DFT results

YTi2Ge2 (space group I4/mmm, no. 139) was studied in LDA, where its lowest zone-centre optic mode frequency (negative when imaginary) equals 134.7 1/cm.
Ba4SeTe3 (space group Pmmm, no. 47) (pressure: 3 GPa) was studied in r²SCAN, where its lowest zone-centre optic mode frequency (negative when imaginary) equals 41.51 1/cm, its one-third of the trace of the high-frequency dielectric tensor equals 5.465 and its long-wavelength index of refraction (isotropic average) equals 2.338.
YSeO3F (space group P21/m) (-1.5% uniaxial strain along [100]) was studied in PBEsol, where its lowest zone-centre optic mode frequency (negative when imaginary) equals 50.20 1/cm, its one-third of the trace of the high-frequency dielectric tensor equals 3.041 and its long-wavelength index of refraction (isotropic average) equals 1.744.
B19 WIr (+1.6% (001) biaxial strain) was studied in r²SCAN, where its lowest zone-centre optic mode frequency (negative when imaginary) equals 71.67 1/cm.
Within PBEsol, InCu2Sn4 (space group R-3m, no. 166) (+2% (11-20) biaxial strain) is found to have a lowest zone-centre optic mode frequency (negative when imaginary) of 51.70 1/cm.
Within PBEsol, CuSO4 (space group I-4, no. 82) (cell parameters taken from AgSO4) (remark: doubtful: the cells may be in different spin or electronic states, so their differences needn't come from the stated change) is found to have a lowest zone-centre optic mode frequency (negative when imaginary) of 127.2 1/cm.
Within PBEsol, MgHg2S3 (space group Cc, no. 9) is found to have a lowest zone-centre optic mode frequency (negative when imaginary) of 23.38 1/cm.
ScSnTe (space group P4/nmm, no. 129) (+0.5% (001) biaxial strain) was studied in PBEsol, where its lowest zone-centre optic mode frequency (negative when imaginary) equals 42.64 1/cm.
Ce2N2Se (space group P-3m1, no. 164) (-3% (0001) biaxial strain) was studied in PET-OMat-S (machine-learned potential), where its lowest zone-centre optic mode frequency (negative when imaginary) equals 114.2 1/cm.
Within PBEsol, Tl2BaSn2Te4 (space group C2/m) (+3% uniaxial strain along [010]) is found to have a lowest zone-centre optic mode frequency (negative when imaginary) of 20.92 1/cm.
Within PET-OMAD-S (machine-learned potential), Pb3Sn2SeTe4 (space group I4mm, no. 107) (uniaxially strained by +2.4% along [100], zero transverse strain) is found to have a lowest zone-centre optic mode frequency (negative when imaginary) of -42.13 1/cm.
Within rigid-ion Morse (force field), MgGeO3 (space group R32, no. 155) (cell parameters taken from MgSiO3) is found to have a lowest zone-centre optic mode frequency (negative when imaginary) of 232.5 1/cm.